{"compound": "SnSi3O8", "space_group": "C2", "system": "at 3 GPa", "method": "DFT (LDA)", "hole effective mass mh* harmonically averaged over directions [m_e]": 2.110}